Calculated properties

| Formula | Space group | Case | Method | Result | experimental value |
|---|---|---|---|---|---|
| ZrSiC2 | P3m1, No. 156 | +2.4% biaxial strain parallel to (0001), zero out-of-plane strain | HSE06 | calculated lowest direct band-gap energy E_dir 1.684 eV | - |
| hexagonal ZnS | - | +2.25% shear, axes [0001] and [11-20] | MGGAC | calculated lowest direct band-gap energy E_dir 3.385 eV | unstrained ZnS (2H, P63mc): band gap 3.91 eV (2 K, gap at Gamma) |
| NaRa2O6Br | Fm-3m, No. 225 | - | HSE06 | calculated lowest direct band-gap energy E_dir 2.859 eV | - |
| GaSiP | R3m | - | HSE06 | calculated lowest direct band-gap energy E_dir 2.087 eV | - |
| Ba4SeTe3 | Pmmm, No. 47 | under an applied pressure of 4.5 GPa | LDA | calculated lowest direct band-gap energy E_dir 1.063 eV | - |
| InGaB2N4 | Amm2 | +2.4% uniaxial strain along [010] | WC | calculated lowest direct band-gap energy E_dir 1.770 eV | - |
| Mg2Pb4Se5Te | P3m1 | - | HISS | calculated lowest direct band-gap energy E_dir 1.994 eV; hole effective mass mh* harmonically averaged over directions 0.735 m_e | - |
| ScIn2AlN4 | Amm2, No. 38 | - | PBE0 | calculated lowest direct band-gap energy E_dir 3.035 eV | - |